DFT results

Task: estimate the optB88-vdW//rev-vdW-DF2 result for the elementary step SiHOCH(CH$_{3}$)$_{2}$* → CH$_{3}$CH(CH$_{3}$)O* + SiH* over Si/Ti-terminated C54-TiSi$_{2}$(131) with lattice axes ordered a < b < c (remark: the same calculation in rev-vdW-DF2 missed its lab check).
Answer: reaction barrier measured from the adsorbed reactant 0.10 eV

Task: estimate the rev-vdW-DF2 result for the surface dissociation step CH$_{3}$NCH$_{2}$* + * → CH$_{3}$NCH* + H* on Al/Ru-terminated RuAl(110) (remark: this method missed its lab check).
Answer: reaction barrier measured from the adsorbed reactant 0.01 eV and saddle-point energy with respect to the gaseous reactant -1.89 eV

Task: estimate the r2SCAN+rVV10//rev-vdW-DF2 result for the reaction Al(acac)(CH3)* → Al(acac)* + CH3* on Al-terminated NiAl(100) (acac: acetylacetonate) (remark: the same calculation in rev-vdW-DF2 missed its lab check).
Answer: reaction barrier measured from the adsorbed reactant 1.42 eV

Task: estimate the r2SCAN+rVV10//rev-vdW-DF2 result for the reaction MoBr* → Mo* + Br* on Mo/Si-terminated tetragonal MoSi2(110) (remark: the same calculation in rev-vdW-DF2 missed its lab check; the saddle has no imaginary mode on a rigid slab).
Answer: reaction barrier measured from the adsorbed reactant 0.90 eV

Task: estimate the optB88-vdW//rev-vdW-DF2 result for the reaction Ir(cyclo[CCH$_{2}$CH$_{2}$CHCHCH$_{2}$CH$_{2}$CH])(EtCp)* → Ir(EtCp)* + cyclo[CCH$_{2}$CH$_{2}$CHCHCH$_{2}$CH$_{2}$CH]* on Ir(100) (remark: the same calculation in rev-vdW-DF2 missed its lab check; an adsorbate's ring lies on the surface, and has nearly left its metal; the saddle has no imaginary mode on a rigid slab; the barrier may be too low, as DFT didn't follow the whole path).
Answer: reaction barrier measured from the adsorbed reactant 1.00 eV

Q: What does rev-vdW-DF2 give for the reaction Ni(EtCp)2* → Ni(cyclo[C(CHCH3)CHCHCHCH])(EtCp)* + H* on Ni/Si-terminated NiSi(111) precovered with 5.2 Cl per nm² (1.54 nm² cell) (remark: this method missed its lab check on clean surfaces' barriers; the layer rearranges into a higher form than its reference, and a lower one may exist; the search may have missed a lower arrangement of the layer)?
A: The reaction barrier measured from the adsorbed reactant is 0.85 eV and the difference in gas-referenced transition-state energy between the covered and clean surfaces (covered − clean) is 0.62 eV.

Q: What does r2SCAN+rVV10//rev-vdW-DF2 give for the reaction CFO* → CO* + F* on Rh(100) (remark: the same calculation in rev-vdW-DF2 missed its lab check; the saddle is mainly another motion than the bond's breaking)?
A: The reaction barrier measured from the adsorbed reactant is 0.64 eV.

Task: estimate the rev-vdW-DF2 result for the SiCl$_{3}$–Cl bond-breaking step SiCl$_{4}$* → SiCl$_{3}$* + Cl* on Si-terminated NbSi$_{2}$(10$\bar{1}$2) with 3.3 N(CH$_{3}$)$_{2}$ nm⁻² preadsorbed (1.53 nm² cell) (remark: this method missed its lab check on clean surfaces' barriers; the search may have missed a lower arrangement of the layer).
Answer: reaction barrier measured from the adsorbed reactant 0.91 eV, saddle-point energy with respect to the gaseous reactant 0.45 eV and difference in gas-referenced transition-state energy between the covered and clean surfaces (covered − clean) 0.41 eV

Task: estimate the optB88-vdW//rev-vdW-DF2 result for the reaction Si2H6* → 2 SiH3* on Si-terminated Mo3Si(110) precovered with 7.4 Br per nm² (1.35 nm² cell) (remark: the same calculation in rev-vdW-DF2 missed its lab check on clean surfaces' barriers; the saddle has no imaginary mode on a rigid slab; the layer rearranges into a higher form than its reference, and a lower one may exist; the saddle is mainly another motion than the bond's breaking).
Answer: reaction barrier measured from the adsorbed reactant 3.57 eV and saddle-point energy with respect to the gaseous reactant 3.16 eV

Q: What does optB88-vdW//rev-vdW-DF2 give for CH$_{3}$CH$_{2}$I* → CH$_{3}$CHI* + H* on Mo(110) precovered with 4.5 N(CH$_{3}$)$_{2}$/nm² (1.12 nm² cell) (remark: the same calculation in rev-vdW-DF2 missed its lab check on clean surfaces' barriers; the program warned about an electronic state; the layer rearranges into a higher form than its reference, and a lower one may exist; a reactant or product has no intact minimum; further bonds break past the saddle)?
A: The reaction barrier measured from the adsorbed reactant is 2.03 eV.

Task: estimate the rev-vdW-DF2 result for the SiH$_{3}$SiHSiH$_{3}$–H bond-breaking step Si$_{3}$H$_{8}$* → SiH$_{3}$SiHSiH$_{3}$* + H* on Si-terminated CoSi$_{2}$(111) with 3.6 CO nm⁻² preadsorbed (1.12 nm² cell) (remark: this method missed its lab check on clean surfaces' barriers).
Answer: reaction barrier measured from the adsorbed reactant 0.50 eV

Task: estimate the r2SCAN+rVV10//rev-vdW-DF2 result for the reaction Cu(hfac)2* → Cu(CF3C(O)CC(CF3)O)(hfac)* + H* on Al/Cu-terminated η2-CuAl(001) (axes b < c < a) (hfac: hexafluoroacetylacetonate) (remark: the same calculation in rev-vdW-DF2 missed its lab check; it probably has a faster way to split; only an estimate, as no saddle converged; further bonds break past the saddle).
Answer: reaction barrier measured from the adsorbed reactant 1.22 eV and saddle-point energy with respect to the gaseous reactant -4.23 eV

Q: What does RPBE//rev-vdW-DF2 give for the reaction Hf(NH2)Cp2* → HfCp2(NH)* + H* on Hf/N-terminated HfN(100)?
A: The reaction barrier measured from the adsorbed reactant is 1.12 eV.

Task: estimate the optB88-vdW//rev-vdW-DF2 result for AlCl2I* → AlClI* + Cl*, Al/Cu-terminated θ-CuAl2(101) (remark: the same calculation in rev-vdW-DF2 missed its lab check).
Answer: reaction barrier measured from the adsorbed reactant 0.07 eV and saddle-point energy with respect to the gaseous reactant -1.66 eV

Q: What does optB88-vdW//rev-vdW-DF2 give for the reaction Ni(CH2CHCH)(Cp)* → Ni(Cp)* + CH2CHCH* on Al-terminated Ni2Al3(10-11) (remark: the same calculation in rev-vdW-DF2 missed its lab check)?
A: The reaction barrier measured from the adsorbed reactant is 0.11 eV.

Q: What does optB88-vdW//rev-vdW-DF2 give for WOCl$_{4}$(ads) → WCl$_{4}$(ads) + O(ads) on Si-terminated tetragonal WSi$_{2}$(112), N(CH$_{3}$)$_{2}$-precovered at 3.2 nm⁻² (1.24 nm² cell) (remark: the same calculation in rev-vdW-DF2 missed its lab check on clean surfaces' barriers; the barrier may be far too high, as the path may not begin at the reactant's lowest pose; the surface itself rearranges; the path may rise further; only an estimate, as no saddle converged)?
A: The reaction barrier measured from the adsorbed reactant is 1.43 eV.

Q: What does r2SCAN+rVV10//rev-vdW-DF2 give for the reaction NH2NH* → NHNH* + H* on Pt(111) (remark: the same calculation in rev-vdW-DF2 missed its lab check)?
A: The reaction barrier measured from the adsorbed reactant is 1.01 eV.

Task: estimate the RPBE//rev-vdW-DF2 result for Al–N(CH$_{3}$)$_{2}$ bond cleavage in Al(N(CH$_{3}$)$_{2}$)Cl* to AlCl* + N(CH$_{3}$)$_{2}$* on the Al-terminated (110) surface of D023-ZrAl$_{3}$.
Answer: reaction barrier measured from the adsorbed reactant 0.78 eV

Task: estimate the RPBE//rev-vdW-DF2 result for the reaction RuO(cymene)* → Ru(cymene)* + O* on Ru(10-15) precovered with 8.9 O per nm² (1.69 nm² cell, cymene: p-cymene) (remark: the layer rearranges into a higher form than its reference, and a lower one may exist; the layer has a lower arrangement that the search missed; the search may have missed a lower arrangement of the layer; the top lies below the separated reactants or products).
Answer: reaction barrier measured from the adsorbed reactant -0.13 eV

Task: estimate the RPBE//rev-vdW-DF2 result for bond scission in SiIOCH$_{3}$* to give CH$_{3}$O* and SiI* on ZrSi$_{2}$(021) with Si termination (axis convention c < a < b).
Answer: reaction barrier measured from the adsorbed reactant 0.81 eV